Simulation summary

Task: estimate the harmonic transition-state theory on r2SCAN+rVV10//rev-vdW-DF2 result for MoOCl4* dissociation to MoOCl3* + Cl* on C2H5/Mo(110) with 3.6 C2H5 species/nm² (A = 1.12 nm²) (remark: the same calculation in rev-vdW-DF2 missed its lab check on clean surfaces' barriers; the layer rearranges into a higher form than its reference, and a lower one may exist; may be too fast, as any rise to the separated fragments isn't counted).
Answer: log10 of the unblocked reaction probability per gas-surface encounter at 300 °C (no blocking by the layer) 0.0